O vacancy in monoclinic HfO2(010) stack with TiN(001) electrodes and 3.7 extra O per nm², 2.0 angstrom from the electrode's outer atomic plane at interface no. 1, bonding partners 2 Hf and 1 Ti, 9.4×10¹³ per square centimetre | LAK (remark: one site in one model; only metastable here; includes a wider rearrangement of the stack; not checked against measurements) | formation energy at the metal gate Fermi level, chemical potential from O2 molecules: 6.33 eV | energy change for transferring the O from this site into the electrode in place of an inner N, which shifts towards or into the interface (negative when favourable): 7.60 eV | scavenging energy for moving this site's O into an existing N vacancy in the electrode (negative = favourable): 2.14 eV | energy change on moving this site's O atom to the closer interface (negative if energetically favorable): 4.05 eV
Al at Hf's lattice site in an m-HfO2(001) stack between Ti3AlC(001) electrodes, at interface 1, 2.8 Å from the electrode's outer plane, bonded to 6 O, 7.5×10¹³ per cm² | HSE06 (remark: one site in one model; run without spin; a hybrid's energy for a metal is a doubtful reference; not checked against measurements) | E_form at the electrode's EF, chemical potentials from fcc Al and hcp Hf: 0.82 eV
substitutional F on the O site in the TiN(001)/m-ZrO2(010)/TiN(001) MIM stack, O-rich by 5.5 per nm², interface #1, 10.0 Å from the electrode's outermost atomic layer, in the monoclinic phase of ZrO2, CN = 3 (Zr), 9.2×10¹³/cm² | HSE06 (remark: one site in one model; not checked against measurements) | formation energy at the Fermi energy of the electrode, using F2 and O2 molecules as chemical potential references: -0.16 eV
substitutional Cl at the O site in orthorhombic Hf0.5Zr0.5O2 between TiN(111) electrodes with an excess of 5.6 O per nm², 1.6 angstrom from the electrode's outer atomic plane at interface no. 2, bonding partners 3 Ti and 1 Zr, 6.3×10¹³ per square centimetre | PBEsol (remark: one site in one model; not checked against measurements) | formation energy at the Fermi energy of the electrode, using Cl2 and O2 molecules as chemical potential references: 3.80 eV
interstitial H in a stack of monoclinic HfO2(010) between Mo(110) electrodes with 5.6 more O per nm², 3.3 Å deep in the electrode from interface 1, areal density 9.4×10¹³ cm⁻² | r2SCAN (remark: one site in one model; not checked against measurements) | formation energy at the metal gate Fermi level, chemical potential from H2 molecules: 0.41 eV
Al on Ta's site in a stack of monoclinic HfO2(001) between TaN(001) electrodes, in the electrode's outer plane at interface 1, at a site bonded to 4 N + 1 O, 7.5×10¹³ per cm² | LAK (remark: one site in one model; includes a wider rearrangement of the stack; not checked against measurements) | formation energy at the electrode's Fermi level (against fcc Al and bcc Ta): -0.20 eV